First-principles data

Ag substituting for Al at the Σ3 (112)[1-10] symmetric tilt grain boundary in CsCl-type RuAl, one solute atom per 0.87 nm²
functional: RPBE
remark: not checked against measurements; a lower, rearranged form isn't counted
segregation energy from a substitutional site in bulk RuAl (negative if bound) (most stable site): -0.59 eV

Cu substituting for Ru at the coincidence interface of RuAl(110) with Ti-terminated TiN(111), substituting for Ru 3.3 Å from the interface plane, one solute atom per 1.64 nm², matched at 13:21 surface cells, rotated by 11.3°, TiN strained by 1.7% and -1.2%
functional: r²SCAN
remark: not checked against measurements; an idealized interface, with no sites tried inside the TiN
segregation energy from a substitutional site in bulk RuAl (negative if bound): 0.05 eV